{"formula": "hexagonal CuYTe2", "sg": "P6_3mc, hexagonal", "xc": "r2SCAN+rVV10", "calculated density [g/cm^3]": 6.09, "E_compound − E_competing phases [meV atom⁻¹]": 35, "cohesive energy [eV atom⁻¹]": 4.41}
{"formula": "BaSc6Sb4", "sg": "I4/mmm", "xc": "PBE", "ΔE_f [eV atom⁻¹]": -0.76}